Computed values

- clean (0001) facet of Ru, HfCl4 adsorbed on a full inhibitor layer of 1-octanethiol (bound by OctSH → C8H17S* + ½ H2; 5.7 per nm²), less one molecule per cell,, 1.57 nm² cell: r2SCAN+rVV10 (remark: not checked against measurements; it binds more strongly between the inhibitors; the reference layer relaxed to a lower form) molecular ΔE_ads (negative for binding) -0.35 eV
- clean TiN(100), dimethylbis(methylcyclopentadienyl)hafnium adsorbed, 1.78 nm² cell: optB88-vdW//r2SCAN+rVV10 (remark: not checked against measurements) molecular ΔE_ads (negative for binding) -1.21 eV
- dried amorphous SiO2 surface exposing strained Si sites (free OH density 1.4 nm⁻²), bis(ethylcyclopentadienyl)ruthenium adsorbed on a full inhibitor layer of (dimethylamino)trimethylsilane (bound by SiMe3(NMe2) → SiC3H9* + C2H6N*; 0.7 per nm²), 1.45 nm² cell: rev-vdW-DF2//r2SCAN+rVV10 (remark: not checked against measurements; one patch of a glass that a learned potential made; the slab has a lower form) molecular ΔE_ads (negative for binding) -0.97 eV
- amorphous HfO2 with 6.7×10¹⁴ OH/cm², tetrakis(tert-butoxo)hafnium adsorbed on a full inhibitor layer of ethanol (bound by EtOH + OH* → C2H5O* + H2O; 5.9 per nm²), less one molecule per cell,, 1.19 nm² cell: ωB97M-V//r2SCAN+rVV10 (remark: not checked against measurements; crowded by its periodic images; one patch of a glass that a learned potential made) molecular ΔE_ads (negative for binding) -1.28 eV
- bare Cu(111), HfCl4 adsorbed on a full inhibitor layer of butylsilane (bound by SiH3(nBu) → SiC4H11* + ½ H2; 6.1 per nm²), less one molecule per cell,, 1.48 nm² cell: optB88-vdW//r2SCAN+rVV10 (remark: not checked against measurements) molecular ΔE_ads (negative for binding) -0.65 eV
- bare W(110), MoF6 adsorbed on a full inhibitor layer of (dimethylamino)trimethylsilane (bound by SiMe3(NMe2) → SiC5H14N* + ½ H2; 2.0 per nm²), 1.48 nm² cell: rev-vdW-DF2//r2SCAN+rVV10 (remark: not checked against measurements) molecular ΔE_ads (negative for binding) -1.82 eV